- o-hafnium(IV) oxide [Pca2₁], Ti dopant on a Hf site (TiHf), global-minimum configuration found for each charge state: r2SCAN (remark: the supercell may bias an open shell's anisotropy; not checked against measurements) lowest principal value of the elastic dipole tensor for q = -1, EF = E_VBM (positive = expansive) -3.1 eV, median eigenvalue of Pij for q = -1 and EF = Ev (positive = lattice expansion) -1.9 eV, P_max(q = -1, EF = E_VBM), largest eigenvalue of the elastic dipole tensor (positive = expansion) 0.3 eV
- gas-phase reaction Si(CH2tBu)Cl3 → SiCl3 + CH2tBu: a collision-limit estimate on ωB97M-V//PBE0-D3(BJ) (remark: not checked against measurements) log10(k∞,max/s⁻¹) at 200 °C -22.1, log10(k∞,max/s⁻¹) at 300 °C -14.7, log10(k∞,max/s⁻¹) at 400 °C -9.5
- SiO₂ in non-crystalline form, reaction Si-O + HF → Si-F + H-O of one molecule with one Si-O bond, initial state with the molecule next to one representative site: d(Si–O) = 1.62 Å, ∠Si–O–Si = 128°, attacked Si neighbors 4 O, leaving O neighbors 2 Si: r2SCAN+rVV10 (remark: a learned potential made the glass) atoms-in-molecules (AIM) charge on the Si undergoing attack 3.26 e, atoms-in-molecules (AIM) net charge of the leaving oxygen -1.62 e, net Bader charge on the reacting molecule's F -0.78 e, Bader charge on the transferred H atom 0.75 e
- amorphous Al₂O₃ with 7.2 OH per 100 Å² of surface, reaction C2H2N3* + H* → triazole at a full inhibitor layer of 1,2,4-triazole (bound by triazole + OH* → C2H2N3* + H2O; 2.7 per nm²), surface cell area 1.11 nm²: HSE06-D3(BJ)//r2SCAN+rVV10 (remark: r2SCAN+rVV10 missed its lab check on layers' densities and losses; one patch of a glass that a learned potential made; the slab has a lower form) kinetic barrier 2.57 eV, ΔEr (products adsorbed on the surface) 1.09 eV, reaction energy to the separated products 2.99 eV, E_des of the gaseous product 1.90 eV
- a-InGaZnO₄ (low density, 5.24 g/cc), O atom (neighbours Ga at 1.92 Å (which has 4 O), Ga at 1.94 Å (4 O), Zn at 2.00 Å (3 O), Zn at 2.34 Å (4 O); 2.68 Å from the defect) at an O vacancy (charge 0; the missing O was bonded to 2 In and 2 Zn; nearest metals In at 1.7 Å, Zn at 1.9 Å, In at 2.1 Å, Zn at 2.1 Å and Ga at 3.4 Å): r2SCAN with half a core hole (remark: such values missed their lab check; a learned potential made the glass) O K-edge onset energy relative to that of the same atom in the defect-free cell -0.37 eV, O K-edge XAS centroid shift vs. the same atom in the defect-free structure -0.40 eV
- non-crystalline In-Zn oxide of metal composition In:Zn = 5:1, O atom (bonded to 4 In; 3.13 Å from the defect) at an O vacancy holding one H (charge +1; as H on metal; the missing O was bonded to 4 In and 1 Zn; nearest metals Zn at 1.9 Å, In at 2.4 Å, In at 2.6 Å, In at 2.8 Å and In at 2.8 Å): r2SCAN (remark: such values missed their lab check; a learned potential made the glass) NQCC C_Q for ¹⁷O 1.36 MHz, quadrupolar asymmetry 0.71
- Si0.5Ge0.5(100), with OH on each dimer's Si and H on its Ge, on alternate sides of the row, after replacing 0.8 OH per nm² by Cl, reaction OH(surface) + 1/2 Cl2(g) → Cl(surface) + 1/2 O2(g) + 1/2 H2(g), 1.23 nm² supercell: rev-vdW-DF2//r2SCAN+rVV10 (remark: r2SCAN+rVV10 missed its lab check on metals; one random arrangement of the alloy) mean ΔE_rxn from zero up to this coverage 1.27 eV
- (0001) surface of β-Si₃N₄ with NH₂ and NH coverages of 6.0 and 6.0 nm⁻², C atom (in C2H4O; bonded to H, O and C, and to N of the surface) of reacted MeCHO (turned into C2H6NO (with NH2 from the slab, on Si)), surface coverage 0.67 nm⁻²: PBEsol ΔSCF on r2SCAN+rVV10 geometries (remark: not checked against measurements; other products may be lower) core-level C 1s binding-energy shift (relative to C bonded to H, O and C in gaseous MeCHO) -2.96 eV
- amorphous In-Ga-Zn oxide (In:Ga:Zn = 2:1:1), O atom (of those within 4 Å) whose 1s level changes most at an O vacancy holding two H (charge 0): LAK on r2SCAN geometries (remark: such values missed their lab check; a learned potential made the glass; some sites include a lasting rearrangement of the glass) mean magnitude of the ¹⁷O quadrupolar coupling constant C_Q over 6 sites 2.41 MHz, lowest absolute value of C_Q(¹⁷O) across 6 sites 1.43 MHz, greatest magnitude of C_Q = e²qQ/h for ¹⁷O among 6 sites 3.36 MHz, standard deviation (1σ) of the magnitude of the ¹⁷O quadrupolar coupling constant C_Q over 6 sites 0.63 MHz
- gas-phase DI channel e⁻ + TiF₂(OH) → 2e⁻ + TiF(OH)⁺ + F: CCSD(T)//ωB97X-D3(BJ) (remark: not checked against measurements) thermodynamic threshold energy at 0 K 13.80 eV
- Si(111), with one H on each top Si atom, gain peak (mostly the C-H stretch of CH2 bonded to C and N; the higher in wavenumber of 2 such) in the infrared difference spectrum (after less before, reacting groups only, field normal to the surface, 20 cm-1 line width) of the step Si-H* + Hf(NEtMe)4 → Si-Hf(NEtMe)3* + HNEtMe, 1.2 nm² cell: r2SCAN+rVV10 (remark: the product may have lower forms) harmonic normal-mode frequency 3043 cm^-1
- bare Mo(110) versus amorphous SiO2 with 4.1 OH per nm², initial uptake of trimethylindium after the inhibitor (dimethylamino)trimethylsilane (100 Pa; a full layer wherever it stays), precursor at 10 Pa: transition-state theory on optB88-vdW//r2SCAN+rVV10 (no better than guessing on published processes) (remark: r2SCAN+rVV10 missed its lab check on sticking probabilities; first steps on ideal surfaces, not a film's selectivity; one patch of a glass that a learned potential made; the slab has a lower form; this approach missed its lab check on selectivity; uptake on Mo(110) is rough; uptake on SiO2 may be too high) base-10 logarithm of the uptake rate on Mo(110) relative to SiO₂ at 150 °C 5.1, base-10 logarithm of the uptake rate on Mo(110) relative to SiO₂ at 250 °C 4.4
- N_O defect in a-In-Zn-O (In/Zn = 2/1), 3-fold O site, pre-defect bonds to In of 2.09/2.09/2.12 Å: HISS (remark: a learned potential made the glass; not checked against measurements, and a related check on crystals missed; a single hole may be bound too weakly; one site in one model) (+/0) CTL below the CBM 0.27 eV, (+/0) CTL above the VBM 2.48 eV
- bare Ru(0001), reaction MoCl5 → MoCl4* + Cl* at a full inhibitor layer of butylphosphonic acid (bound by BuPO3H2 → PC4H10O3* + ½ H2; 5.7 per nm²), less one molecule per cell,, 1.57 nm² cell: rev-vdW-DF2//r2SCAN+rVV10 (remark: not checked against measurements; includes a rearrangement of the surface; its electronic state is in doubt; other bonds change too; the inhibitors move aside, over an unknown barrier; the reference layer relaxed to a lower form) final-state energy with products adsorbed, relative to reactants at infinite separation -2.82 eV
- an N vacancy near the interface of SiO2 on Si3N4, 1.8 Å into the amorphous Si3N4 from interface 1, at a site bonded to 3 Si: r2SCAN (remark: one site in one model; shallow levels aren't counted; the defect moves or rebonds away from this site) stable charge state q at EF = EV (amorphous Si₃N₄) 1 e, stable charge state at the CBM of amorphous Si₃N₄ -1 e
- interstitial H in a non-crystalline In-Ga-Zn mixed oxide (In:Ga:Zn = 4:2:3 by moles of metal), number of atoms: 168, sample index: 4: HSE06 (relaxed in HSE06) (remark: a learned potential made the glass; the activation energy is too high, to judge by measurements) Em (long-range, from the deepest site), q = +1 1.74 eV
- surface reaction Al(CH₃)₂(ads) + MoOF₄(ads) → Al(CH₃)₂F(ads) + MoOF₃(ads) on Mo(110): RPBE//rev-vdW-DF2 (remark: only an estimate, as no saddle converged) barrier height from the separately adsorbed reactants 0.34 eV
- amorphous indium gallium zinc oxide with an atomic ratio of In:Ga:Zn = 4:1:1, H atom (of a hydroxyl; nearest O at 0.972 and 2.37 Å; its O has Ga at 1.96 Å (which has 4 O), In at 2.28 Å (5 O), In at 2.35 Å (5 O)) at interstitial H (charge +1; as a hydroxyl; nearest metals Ga at 2.4 Å, In at 2.7 Å, In at 2.7 Å, Ga at 2.9 Å and Ga at 3.1 Å): HSE06 on r2SCAN geometries (remark: such values missed their lab check, which had only other elements; a learned potential made the glass) ²H quadrupole coupling constant C_Q 0.284 MHz, quadrupolar asymmetry 0.05
- cubic iridium (Ir) [Fm3̄m], shear plane (110), shear direction [001], remaining stresses zero: r2SCAN minimum acoustic wave modulus ρv_min² (7% shear strain) 151.7 GPa, minimum acoustic wave modulus ρv_min² (10.5% shear strain) 116.8 GPa
- clean Cu(100), ordered monolayer of the carboxylic acid C19H38O2 (R-COOH → RCOO* + ½ H2, R = octadecyl): BEEF-vdW on rev-vdW-DF2 geometries (remark: not checked against measurements; a small difference, which magnifies errors) differential reaction energy per molecule from 3.94 to 4.51 molecules/nm² (negative = favorable) -3.9 eV, differential reaction energy per molecule from 4.51 to 5.26 molecules/nm² (negative = favorable) 0.4 eV
- BPSG with an atomic ratio B:P:Si = 3:2:14 (modeled as Si₂₈B₆P₄O₇₅), one N2 molecule, at one cell's bottleneck, in a ring of 5 Si, 1 B, 1 P and 7 O atoms, centred 2.26 Å from the nearest atom of the undisturbed glass, closest contact N to B 2.54 Å, at the transition state: r2SCAN+rVV10 (remark: the glass is a bond-switching model) rigid-host harmonic ω_max of the guest 2480 cm^-1, 2nd highest harmonic normal-mode frequency of the gas species with the glass network fixed 270 cm^-1, 3rd highest guest harmonic frequency in the frozen-host approximation 230 cm^-1, guest harm. vib. freq. (4th highest, glass fixed) 180 cm^-1, guest harm. vib. freq. (5th highest, glass fixed) 140 cm^-1
- tetragonal CaCoSi [P4/nmm], after r2SCAN structural relaxation: PBEsol + Boltzmann transport with a constant mean free path (remark: the same calculation in r2SCAN missed its lab check; without dispersion, so weakly bound layers or chains may lie too far apart) ordinary RH at 295 K (H ∥ a, low-field limit, negative if electron-like) 3.40 ×10⁻¹⁰ m³/C, low-field ordinary RH (295 K, H ∥ c) 0.091 ×10⁻¹⁰ m³/C, ordinary Hall effect (OHE) coefficient averaged over orientations at 295 K (weak field, negative for electrons) 2.30 ×10⁻¹⁰ m³/C
- orthorhombic nickel monosilicide (NiSi) [Pnma], MnP-type phase, lattice parameters b < a < c, strained equibiaxially in tension parallel to (100), stress-free along the normal: r2SCAN (remark: not well converged with the k-mesh, so an early peak may not be real) mean in-plane Cauchy stress at a biaxial strain of 7% 12.8 GPa, mean in-plane Cauchy stress at a biaxial strain of 7.2% 12.6 GPa, mean in-plane Cauchy stress at a biaxial strain of 7.5% 11.2 GPa, mean in-plane Cauchy stress at a biaxial strain of 8% 10.7 GPa
- bilayer of MoSSe (S-Mo-Se from the bottom) on MoSe2 in AbA AbA stacking, stacking sequence read from the bottom up, capital letters denote anions, lattice-matched by strain: rev-vdW-DF2 (remark: not checked against measurements) change in electrostatic potential from the bottom vacuum to the top vacuum 665.2 mV